Computed values

Formula, Space group, Case, Functional, Remark, Result
cubic BAs, F-43m, interstitial W, G0W0@r²SCAN + r²SCAN relaxation energies, "a lower state may be missing; spin-orbit coupling matters here, and is left out; less sure for a partly filled d or f shell; not converged with the cell's size; not checked against measurements", (+/0) CTL above the VBM 0.80 eV
tetragonal ZrO2, -, Pd substitutional on Zr, G0W0@r²SCAN + r²SCAN relaxation energies, less sure for a partly filled d or f shell; the host's gap may be too narrow; not converged with the cell's size; not checked against measurements, (3+/2+) CTL above the VBM 0.43 eV; (2+/0) CTL above the VBM 1.53 eV; (0/2−) CTL above the VBM 2.66 eV; (2−/3−) CTL above the VBM 3.94 eV; (3−/4−) CTL above the VBM 4.34 eV
β-Si3N4, -, Sr substitutional on Si, r²SCAN with HSE06 band edges + a polaron self-interaction correction, the host's gap may be too narrow, (−/2−) CTL above the VBM 2.63 eV; (−/2−) CTL below the CBM 3.14 eV
HfSiO4, I41/amd, interstitial C, r²SCAN with HSE06 band edges, a lower state may be missing; the host's gap may be too narrow, (2+/0) CTL above the VBM 3.32 eV; (2+/0) CTL below the CBM 3.92 eV; (0/−) CTL above the VBM 4.08 eV; (0/−) CTL below the CBM 3.17 eV; (−/2−) CTL above the VBM 4.68 eV; (−/2−) CTL below the CBM 2.56 eV
cubic BN, -, H substitutional on N, r²SCAN with HSE06 band edges, the host's gap may be too narrow, (2+/+) CTL above the VBM 3.18 eV; (2+/+) CTL below the CBM 2.61 eV; (+/0) CTL above the VBM 3.60 eV; (+/0) CTL below the CBM 2.19 eV; (0/2−) CTL above the VBM 4.02 eV; (0/2−) CTL below the CBM 1.77 eV
InGaZnO4, No. 10, "N substitutional on O, ordered cation arrangement, at the O site with 2 Ga and 2 Zn nearest neighbours, mean distance 1.99 Å, net magnetization 2 μB in charge state +1 and 1 μB in charge state 0, metastable structure in charge state 0", r²SCAN, one charge is never the lowest (negative U); this method missed its lab check, (+/0) CTL above the VBM 0.16 eV; (+/0) CTL below the CBM 1.63 eV
β-SiC, -, "Mo substitutional on Si, minimum-energy configuration at every charge state", DD-r²SCAN, not checked against measurements, (+/0) CTL above the VBM 1.33 eV; ∂(ε(+1/0) − E_VBM)/∂P 10 meV/GPa; pressure coefficient of EC − ε(+1/0) -12 meV/GPa
ordered Ge0.25Si0.75, No. 115, "interstitial C, ordered alloy", HSE, a lower state may be missing; this method missed its lab check, (+/0) CTL above the VBM 0.18 eV; (+/0) CTL below the CBM 0.75 eV
Si on Se's site in free-standing monolayer 2H-WSe2, -, -, rev-vdW-DF2, such values missed their lab check, "(0/−) CTL above the VBM 0.88 eV; (0/−) CTL below the CBM 0.72 eV; Fermi-level position of the 0/-1 charge-state transition, with the vacuum level as zero -4.43 eV; (−/2−) CTL above the VBM 2.04 eV; (−/2−) CTL below the CBM -0.44 eV; Fermi-level position of the -1/-2 charge-state transition, with the vacuum level as zero -3.28 eV"
O on an outer site of N in free-standing monolayer MoSi2N4, -, -, rev-vdW-DF2, "a shallow level, mostly set by the cell's size; depends on the cell's size; such values missed their lab check", "(+/0) CTL above the VBM 1.43 eV; (+/0) CTL below the CBM 0.33 eV; Fermi-level position of the +1/0 charge-state transition, with the vacuum level as zero -4.15 eV"
zinc-blende CdS, No. 216, interstitial P, HSE, a lower state may be missing; this method missed its lab check, (+/0) CTL above the VBM 1.42 eV; (+/0) CTL below the CBM 0.69 eV
monoclinic As2Se3, P21/c, "H on Se's site, on the 4e site with 2 As neighbours at a mean 2.41 Å", DD-RSH-CAM, a charge may not be stable; this method missed its lab check, (+/0) CTL above the VBM 1.01 eV; (+/0) CTL below the CBM 1.18 eV; (0/−) CTL above the VBM 1.20 eV; (0/−) CTL below the CBM 0.99 eV